Computed values

(001)-oriented Ba2 Cu1 O3 surface (space group Immm, orthorhombic), 12.9-Å-thick slab by DFT-r2SCAN -> computed band gap 0.00 eV
Ge2SiC3 (space group Cm) by DFT-PBE -> heat of formation 0.44 eV atom⁻¹